Calculated properties

Formula	Space group	Theory	Result
K2GeF6	P63mc	r2SCAN+SOC	SOC-induced valence-band spin splitting 0.00 meV; conduction band spin-splitting energy 0.00 meV
tetragonal Fr2GaF5	P4/mmm	r2SCAN+SOC	SOC-induced valence-band spin splitting 0.00 meV; valence-band spin-splitting constant 0.00 eV Å; conduction band spin-splitting energy 0.00 meV; conduction-band spin-splitting coefficient α 0.00 eV Å
CsK2Mg2F7	I4/mmm	r2SCAN+SOC	SOC-induced valence-band spin splitting 0.00 meV; valence-band spin-splitting constant 0.00 eV Å; conduction band spin-splitting energy 0.00 meV; conduction-band spin-splitting coefficient α 0.00 eV Å
monoclinic C2H9N4O4P	Cc	r2SCAN+SOC	SOC-induced valence-band spin splitting 0.00 meV; conduction band spin-splitting energy 0.00 meV